At the PBE+D3(BJ) level, In$_3$Ga$_2$P$_2$As$_3$ (Imm2) shows an energy of mixing from Ga5P2As3 and In5P2As3 in the Imm2 structure of 21.16 meV/atom. At the LAK level, In$_4$GaP$_2$As$_3$ (Imm2) (remark: doubtful: it includes the strain energy of another functional's geometry) shows an energy of mixing from Ga5P2As3 and In5P2As3 in the Imm2 structure of 11.97 meV/atom.